With DFT (r2SCAN), we obtain for D8₈ Mn₅Si₃(101̄2) an E_surf of 1.7 J/m².
With DFT (r2SCAN), we obtain for the (110) surface of CaNb3O8 [Cm] an E_surf of 0.7 J/m².
With r2SCAN+rVV10, we obtain for the (201) surface of Tl3HoS3 [P21/m] an E_surf of 0.3 J/m².
Calculations on CsAg₃Se₂(310) [C2/m, no. 12] with DFT (r2SCAN) yield an E_surf of 0.3 J/m².
Calculations on the (001) surface of Ba3Mo2O8 [C2/c] with DFT (r2SCAN) (remark: perhaps lowered by a distortion) yield an E_surf of 0.6 J/m².
With DFT (r2SCAN), we obtain for LiV₂N₃(101̄) [C2/m, no. 12] an E_surf of 0.8 J/m².
With r2SCAN+rVV10, we obtain for Cd₅Se₄S(101̄1) [P3m1, no. 156] (remark: perhaps lowered by a distortion) an E_surf of 0.5 J/m².
With r2SCAN+rVV10, we obtain for SnBi₄Po₇(101̄2) [P3̄m1, no. 164] an E_surf of 0.5 J/m².
Calculations on Ag₂F₅(11̄1) [P1̄, no. 2] with DFT (r2SCAN) (remark: may be polar) yield an E_surf of 0.4 J/m².
With DFT (r2SCAN), we obtain for Ca₅Ni₃(001) [C2/m, no. 12] (no spin) an E_surf of 0.3 J/m².
Calculations on HfVTc(110) [Imma, no. 74] with DFT (r2SCAN) yield an E_surf of 3.0 J/m².
Calculations on YI₃(011̄5) [R3̄, no. 148] with r2SCAN+rVV10 yield an E_surf of 0.2 J/m².
With DFT (r2SCAN), we obtain for Zr₂Ga(211) [I4/mcm, no. 140] an E_surf of 1.8 J/m².
With DFT (r2SCAN), we obtain for MoRu₂(010) [Cmcm, no. 63] an E_surf of 2.6 J/m².
Calculations on Sc₃RuSi₃(001) [Pnma, no. 62] with DFT (r2SCAN) yield an E_surf of 1.5 J/m².
With DFT (r2SCAN), we obtain for Cr₆O₁₁(010) [P1̄, no. 2] an E_surf of 1.4 J/m².
With r2SCAN+rVV10, we obtain for LiSnS₂(101̄4) [R3̄m, no. 166] an E_surf of 0.3 J/m².
Calculations on NaSrP(112̄1) [P6̄2m, no. 189] with DFT (r2SCAN) (remark: may be polar) yield an E_surf of 0.7 J/m².
Calculations on ScIrO₄(111̄) [P2/c, no. 13] with DFT (r2SCAN) yield an E_surf of 1.1 J/m².
Calculations on TaRu₃(0001) [P6̄m2, no. 187] with DFT (r2SCAN) yield an E_surf of 2.6 J/m².
Calculations on Li₄Ca₃Si₂N₆(111) [C2/m, no. 12] with DFT (r2SCAN) yield an E_surf of 1.2 J/m².
Calculations on dittmarite-type KMgPO₄·H₂O(110) with r2SCAN+rVV10 yield an E_surf of 0.7 J/m².
Calculations on the (015) surface of MnFe4 [Fmmm] with DFT (r2SCAN) yield an E_surf of 2.1 J/m².
With DFT (r2SCAN), we obtain for Mg₂Te₃O₈(111) [C2/c, no. 15] an E_surf of 0.5 J/m².